Simulation summary

We ran DFT-PBEsol on Cd2Sn2BiAs3 [No. 5] and found that its bulk elastic modulus is 47 GPa.
We ran optPBE-vdW on Bi2TaNbO8 [P2] and found that its bulk elastic modulus is 111 GPa.
When Nb2Co5Rh [No. 139] is calculated with DFT-PBEsol, the bulk elastic modulus is 264 GPa.
When Mg4PdSn [I422] is calculated with DFT-PBEsol, the bulk elastic modulus is 59 GPa.
When In2GaB6 [R-3m] is calculated with SG4, the bulk elastic modulus is 140 GPa.
When AgTaTe3 [Cmcm] is calculated with DFT-PBEsol, the bulk elastic modulus is 68 GPa.
We ran DFT-PBEsol on Cd5SnS5Te [No. 156] and found that its bulk elastic modulus is 71 GPa.
We ran DFT-PBEsol on Ta2O3 [No. 15] and found that its bulk elastic modulus is 247 GPa.
We ran GFN1-xTB (tight binding) on Al4P3As [No. 160] and found that its bulk elastic modulus is 69 GPa.
When ZnAl2SnN4 [I-4] is calculated with DFT-PBEsol, the bulk elastic modulus is 175 GPa.
When LaBiTiAlO6 [No. 146] is calculated with DFT-PBEsol, the bulk elastic modulus is 187 GPa.
We ran DFT-PBEsol on Hf2GaC [No. 166] and found that its bulk elastic modulus is 147 GPa.
We ran DFT-PBEsol on Sr2Mo4Si3GeC2 [No. 107] and found that its bulk elastic modulus is 152 GPa.
We ran MACE-MPA-0 (machine-learned potential) on BaSrCa2O2Se2 [No. 156] and found that its bulk elastic modulus is 43 GPa.
When Ta3W4Ru [No. 25] is calculated with PET-OMAD-S (machine-learned potential), the bulk elastic modulus is 256 GPa.
When RaAg2Cl6 [Immm] is calculated with DFT-r2SCAN, the bulk elastic modulus is 34 GPa.
When BaAuZn2Sn [No. 107] is calculated with DFT-HSE06, the bulk elastic modulus is 55 GPa.
We ran DFT-PBEsol on Ag3NbSe2Te2 [Cmm2] and found that its bulk elastic modulus is 25 GPa.
We ran DFT-PBEsol on NaLa2CsTe4 [No. 10] and found that its bulk elastic modulus is 27 GPa.
When Mg4PbSiO8 [No. 156] is calculated with PET-OMAD-S+D3(BJ) (machine-learned potential) (remark: doubtful: the cell is unstable against strain in DFT), the bulk elastic modulus is 110 GPa.
When TlAlSSe [Pm] is calculated with vdW-DF2, the bulk elastic modulus is 22 GPa.
When Ti5Fe [No. 123] is calculated with DFT-HSE06, the bulk elastic modulus is 139 GPa.
When Hf3V3C5N [No. 123] is calculated with MACE-MPA-0 (machine-learned potential), the bulk elastic modulus is 257 GPa.
When AsPTe3 [No. 10] is calculated with PET-MAD-S 1.6+D3(BJ) (machine-learned potential), the bulk elastic modulus is 36 GPa.
When Ba2TiSnSe6 [No. 225] is calculated with DFT-PBEsol, the bulk elastic modulus is 54 GPa.
We ran DFT-PBEsol on Cs2BiOF5 [No. 107] and found that its bulk elastic modulus is 11 GPa.
When CaSc2Cu3 [No. 123] is calculated with DFT-HSE06, the bulk elastic modulus is 64 GPa.
We ran DFT-HSE06 on V6PtAl [No. 200] and found that its bulk elastic modulus is 219 GPa.
We ran rVV10 on InAlO3 [No. 36] and found that its bulk elastic modulus is 71 GPa.
When Sn2HfS2Se4 [P3m1] is calculated with rVV10, the bulk elastic modulus is 35 GPa.
We ran DFT-PBEsol on CsNaMoCl6 [P312] and found that its bulk elastic modulus is 12 GPa.
We ran PET-OMAD-S (machine-learned potential) on Cd2MgSTe2 [No. 8] and found that its bulk elastic modulus is 43 GPa.